r2SCAN predicts that a Ti interstitial defect (Ti$_\text{i}$) in wurtzite gallium nitride (space group P6$_{3}$mc) (net spin 1 μB at charge +3 and 2 μB at charge +2) (remark: one vibration describes it poorly; from an extrapolated curve; such barriers missed their lab check, and real ones can be far lower) has a classical electron trapping barrier from configuration-coordinate potential energy curves, defect charge +3 before capture of 0.00 eV, an electron capture barrier from Marcus theory (initial charge state +3) of 0.01 eV, a classical hole trapping barrier from configuration-coordinate potential energy curves, defect charge +2 before capture of 0.52 eV and a ΔE$_{b}$ for h⁺ capture (Marcus), initial charge state +2 of 0.10 eV. r2SCAN gives interstitial Ag in beta-Si3N4 (space group P63/m) (net spin 1 μB at charge 0 and 0 μB at charge -1) (remark: such barriers missed their lab check, and real ones can be far lower) a classical electron trapping barrier from configuration-coordinate potential energy curves, defect charge 0 before capture of 0.02 eV and an electron capture barrier from Marcus theory (initial charge state 0) of 0.01 eV. HSE06 predicts that a vacant Zn site (VZn) in wurtzite zinc oxide (space group P6$_{3}$mc) (net spin 1 μB at charge -1 and 0 μB at charge -2) (remark: the carrier changes its orbital on the way; from an extrapolated curve; such barriers missed their lab check, and real ones can be far lower) has a classical hole trapping barrier from configuration-coordinate potential energy curves, defect charge -2 before capture of 0.15 eV. HSE06 predicts that a N dopant on an O site (NO) in monoclinic InGaZnO$_{4}$ (IGZO) (space group P2/m) (with its cations ordered, on the O site with 2 Ga + 2 Zn neighbours at a mean 2.03 Å, net spin 2 μB at charge +1 and 1 μB at charge 0, in a metastable form at charge +1) (remark: one charge is never the lowest (negative U); such barriers missed their lab check, and real ones can be far lower) has a classical electron trapping barrier from configuration-coordinate potential energy curves, defect charge +1 before capture of 0.85 eV. HISS predicts that a vacant Zr site (VZr) in monoclinic zirconia (net spin 0 μB at charge -2 and 1 μB at charge -3, in a metastable form at charge -3) (remark: one charge is never the lowest (negative U); a lower electronic state was found; the carrier changes its orbital on the way; one vibration describes it poorly; the host also self-traps holes; such barriers missed their lab check, and real ones can be far lower) has a classical hole trapping barrier from configuration-coordinate potential energy curves, defect charge -3 before capture of 0.59 eV. DD-r2SCAN predicts that the O–vacancy complex (OC–VSi) in 4H-silicon carbide (space group P6$_{3}$mc) (on the hexagonal site of C and the quasi-cubic site of Si, net spin 1 μB at charge +1 and 2 μB at charge 0) (remark: may be a broken-symmetry spin state; such barriers missed their lab check, and real ones can be far lower) has a classical hole trapping barrier from configuration-coordinate potential energy curves, defect charge 0 before capture of 0.76 eV and a ΔE$_{b}$ for h⁺ capture (Marcus), initial charge state 0 of 0.81 eV. HSE06 gives a Sb dopant on a Si site (SbSi) in α-quartz silica (net spin 1 μB at charge 0 and 0 μB at charge -1, in a metastable form at charge 0) (remark: such barriers missed their lab check, and real ones can be far lower) a classical electron trapping barrier from configuration-coordinate potential energy curves, defect charge 0 before capture of 0.95 eV, an electron capture barrier from Marcus theory (initial charge state 0) of 0.84 eV, a classical hole trapping barrier from configuration-coordinate potential energy curves, defect charge -1 before capture of 2.16 eV and a ΔE$_{b}$ for h⁺ capture (Marcus), initial charge state -1 of 1.18 eV. DD-r2SCAN gives a Te dopant on an O site (TeO) in monoclinic hafnium oxide (space group P2$_{1}$/c) (on the O site with 4 Hf neighbours at a mean 2.20 Å, net spin 1 μB at charge +3 and 0 μB at charge +2, in a metastable form at charge +2) (remark: it has rearranged away from the named sites; one charge is never the lowest (negative U); from an extrapolated curve; such barriers missed their lab check, and real ones can be far lower) a classical electron trapping barrier from configuration-coordinate potential energy curves, defect charge +3 before capture of 1.20 eV. HISS predicts that the Au–In complex (AuSi–InSi) in diamond cubic silicon (net spin 2 μB at charge 0 and 1 μB at charge -1) (remark: the spin is unsure; from an extrapolated curve; such barriers missed their lab check, and real ones can be far lower) has a classical electron trapping barrier from configuration-coordinate potential energy curves, defect charge 0 before capture of 0.37 eV. HSE06 predicts that a vanadium dopant on an In site in cubic indium oxide (on the In site with 6 O neighbours at a mean 2.19 Å, net spin 1 μB at charge +1 and 2 μB at charge 0) (remark: the carrier changes its orbital on the way; the host also self-traps holes; from an extrapolated curve; such barriers missed their lab check, and real ones can be far lower) has a classical hole trapping barrier from configuration-coordinate potential energy curves, defect charge 0 before capture of 0.34 eV and a ΔE$_{b}$ for h⁺ capture (Marcus), initial charge state 0 of 0.32 eV. DD-r2SCAN gives a Fe dopant on an Al site (FeAl) in α-alumina (net spin 4 μB at charge -1 and 3 μB at charge -2) (remark: such barriers missed their lab check, and real ones can be far lower) a classical electron trapping barrier from configuration-coordinate potential energy curves, defect charge -1 before capture of 0.00 eV and an electron capture barrier from Marcus theory (initial charge state -1) of 0.00 eV. HISS predicts that a Cu dopant on a Hf site (CuHf) in monoclinic ordered Hf$_{0.5}$Zr$_{0.5}$O$_{2}$ (space group Pc) (net spin 3 μB at charge +2 and 4 μB at charge +1, in a metastable form at charge +2) (remark: the same atoms are lower as another defect; may be a broken-symmetry spin state; one charge is never the lowest (negative U); the spin is unsure; the carrier changes its orbital on the way; the host also self-traps holes; from an extrapolated curve; such barriers missed their lab check, and real ones can be far lower) has a classical hole trapping barrier from configuration-coordinate potential energy curves, defect charge +1 before capture of 0.04 eV. DD-r2SCAN gives Ir on Ga's site in CuAu-I ordered InGaAs2 (space group P-4m2) (net spin 1 μB at charge +1 and 2 μB at charge 0) (remark: the spin is unsure; such barriers missed their lab check, and real ones can be far lower) a classical electron trapping barrier from configuration-coordinate potential energy curves, defect charge +1 before capture of 0.01 eV, an electron capture barrier from Marcus theory (initial charge state +1) of 0.01 eV and a ΔE$_{b}$ for h⁺ capture (Marcus), initial charge state 0 of 0.15 eV. r2SCAN gives a Ta dopant on a Si site (TaSi) in zinc-blende Si$_{0.5}$Ge$_{0.5}$ (space group F$\bar{4}$3m) (an ordered alloy, net spin 1 μB at charge 0 and 2 μB at charge -1) (remark: such barriers missed their lab check, and real ones can be far lower) a classical electron trapping barrier from configuration-coordinate potential energy curves, defect charge 0 before capture of 1.10 eV, an electron capture barrier from Marcus theory (initial charge state 0) of 1.03 eV and a ΔE$_{b}$ for h⁺ capture (Marcus), initial charge state -1 of 1.27 eV. HSE06 predicts that interstitial H in wurtzite AlN (space group P63mc) (net spin 0 μB at charge +1 and 1 μB at charge 0, in a metastable form at charge 0) (remark: one charge is never the lowest (negative U); from an extrapolated curve; such barriers missed their lab check, and real ones can be far lower) has a classical electron trapping barrier from configuration-coordinate potential energy curves, defect charge +1 before capture of 0.15 eV, an electron capture barrier from Marcus theory (initial charge state +1) of 0.16 eV and a ΔE$_{b}$ for h⁺ capture (Marcus), initial charge state 0 of 1.95 eV. HISS predicts that a Te dopant on an O site (TeO) in beta-gallium oxide (space group C2/m) (on the O site with 3 Ga neighbours at a mean 1.91 Å, net spin 1 μB at charge +5 and 0 μB at charge +4) (remark: it has rearranged away from the named sites; one charge is never the lowest (negative U); the same atoms are lower as another defect; an unsure charge correction; the host also self-traps holes; such barriers missed their lab check, and real ones can be far lower) has a classical hole trapping barrier from configuration-coordinate potential energy curves, defect charge +4 before capture of 0.00 eV and a ΔE$_{b}$ for h⁺ capture (Marcus), initial charge state +4 of 0.00 eV.